Computed values

formula; space group; method; result
Be3Cd2Se4S; P21; HSE06; computed band gap 3.32 eV
rubidium protactinium oxide (RbPa3O8); R-3m; r2SCAN+rVV10; energy of formation -3.65 eV per atom